First-principles data

PtPBr (P3m1), isolated sheet, 1 layer | PBE+D3(BJ) | mean distance to the closest neighbouring atom: 2.480 Å | thickness t measured between outermost atomic centres: 3.061 Å | a-axis length: 3.482 Å
Nb2VCN2 (I4/mmm), (110)-oriented surface, 6.5 Å film | DFT-r2SCAN | mean distance to the closest neighbouring atom: 2.071 Å | slab thickness between the outermost nuclei: 4.470 Å | shortest interatomic distance d_min: 1.939 Å